Calculated properties

gaseous MoF4Cl, name: chlorotetrafluoromolybdenum
functional: G0W0@ωB97X-D3(BJ)//ωB97X-D3(BJ)
remark: not checked against measurements
binding energy of occupied level 13, counted from the highest, with levels of like energy grouped: 17.0 eV
binding energy of occupied level 14, counted from the highest, with levels of like energy grouped: 17.4 eV
binding energy of occupied level 15, counted from the highest, with levels of like energy grouped: 17.4 eV
binding energy of occupied level 16, counted from the highest, with levels of like energy grouped: 17.9 eV
binding energy of occupied level 17, counted from the highest, with levels of like energy grouped: 18.0 eV
binding energy of occupied level 18, counted from the highest, with levels of like energy grouped: 18.7 eV

HfO2 (space group Pca21), C on O's site next to F on O's site, charge 0, spin 1/2, on the O site with 3 Hf at a mean 2.10 Å and the O site with 4 Hf at a mean 2.18 Å, about C1 symmetry
functional: DFT-HSE06
remark: this charge is never the stable one; the electron may be partly the host's own
net spin magnetization summed over all C sites: 0.68 electrons
net spin magnetization summed over all F sites: 0.00 electrons
net spin magnetization summed over all Hf sites: 0.12 electrons
net spin magnetization summed over all O sites: 0.20 electrons

amorphous In-Ga-Zn oxide (In:Ga:Zn = 2:1:2), O atom (bonded to 4 In; 3.75 Å from the defect) at an O vacancy (charge +2; the missing O was bonded to 1 In and 3 Zn; nearest metals Zn at 1.9 Å, Zn at 2.4 Å, Zn at 2.4 Å, In at 2.6 Å and Zn at 3.1 Å)
functional: DFT-r2SCAN
remark: not checked against measurements; a learned potential made the glass; without the cell's charged background, about 0.2 eV higher per unit of positive charge; with the core hole its sign may differ
initial-state chemical shift of the O 1s binding energy from its mean in the defect-free film: 1.17 eV
O 1s binding energy shift in the initial-state approximation, relative to the same atom without the defect: 0.55 eV

SiO2(0001) (α-quartz, bare, siloxane termination), reaction WF6 → WF5* + F* (dissociative adsorption), calculated in a cell of 1.44 square nanometers
functional: r2SCAN+rVV10
remark: another bond may react more easily; may be largely strain; charges from the smooth valence density
total Bader charge of the atoms that came from the gas, with the products adsorbed: -0.36 e